DFT results

Crystal; Symmetry; Case; Method; Remark; Result
Ni_4 on clean Ti-terminated TiN(111); -; lowest-energy non-flat-lying structure; PBEsol; the slab's magnetism may be an artefact; "d_min(Ni-Ni) in the cluster 2.27 Å; nearest-neighbour distance to surface Ti 2.35 Å; Σq_Bader over the cluster atoms -2.32 e; net spin magnetisation of the cluster by Hirshfeld partitioning 0.1 μ_B; cluster–substrate binding energy excluding the relaxation of the detached cluster (positive = bound) 11.33 eV"
cyclo[C(CHC)CCHCHCCH(O)] surface species on ruthenium (10-15); -; -; RPBE//rev-vdW-DF2; the same calculation in rev-vdW-DF2 missed its lab check; energy of formation from CH4(g), H2O(g) and H2(g) 11.65 eV
β-Si3N4; -; point defect Hf_Si, neutral defects, 1 × 10²⁰ cm⁻³, directionally averaged; r²SCAN + T-matrix and Boltzmann transport; "this method missed its lab check; this method makes the pure crystal's conductivity far too high"; "κL (300 K, boundary MFP 20 nm) 16.8 W m-1 K-1; κL (300 K, boundary MFP 100 nm) 28.6 W m-1 K-1; κL (300 K, boundary MFP 1000 nm) 38.9 W m-1 K-1"
non-crystalline InGaZnO4; -; "Ga atom (bonded to 4 O and 1 H; to 4 O without the defect; 2.10 Å from the defect) at an O vacancy holding one H (charge -1; as H on metal; the missing O was bonded to 2 In and 1 Ga; nearest metals Ga at 2.1 Å, Ga at 2.3 Å, In at 2.6 Å, In at 2.8 Å and In at 3.5 Å)"; r2SCAN; "not checked against measurements; a learned potential made the glass; it may ionize in a larger cell; metals trap two of the electrons, and in HSE06 such forms are almost never as stable as charge +1; without the cell's charged background, about 0.2 eV higher per unit of positive charge; with the core hole its sign may differ"; "Ga 1s binding energy shift in the initial-state approximation, relative to the Ga mean in the pristine film 0.17 eV; initial-state chemical shift of the Ga 1s XPS binding energy from the same atom's defect-free value 0.34 eV"
Si in place of one Mo atom 2.3 Å below the Mo/Si-terminated tetragonal MoSi2(110) surface; -; relaxed Si position: off-site; r²SCAN+rVV10 on rescaled rev-vdW-DF2 geometries; "the same calculation in rev-vdW-DF2 missed its lab check on pure metals; metastable, as a structure with a displaced host atom lies lower"; "E_sub (Si replacing Mo, solid Si and Mo as references) 4.12 eV; impurity segregation energy, E(this site) − E(same site type 4.6 Å deep) -0.93 eV"
CaCd2; Imma, no. 74; relaxed using the r2SCAN functional, a the shortest axis and c the longest; r²SCAN with spin–orbit coupling; -; ⟨vF⟩ 6.89 ×10⁵ m/s
elementary step AlBr2Cl* + * → AlBr2* + Cl* on Al3Ti(110) with Al termination; -; -; rev-vdW-DF2; this method missed its lab check; "activation energy from the adsorbed reactant 0.19 eV; ETS relative to the gas-phase reactant -1.97 eV"
ZrAu3; Pmmn, no. 59; top surface (001), transport within that plane at right angles to [100], monocrystalline, completely diffuse boundary scattering, cell chosen with a < b; r²SCAN + a Boltzmann size-effect model; "not checked against measurements; its bulk resistivity comes from a calculation that missed its lab check"; "ρ_film (5 nm, 295 K) 26.0 μΩ-cm; ρ_film (10 nm, 295 K) 22.9 μΩ-cm; ρ_film (20 nm, 295 K) 21.4 μΩ-cm"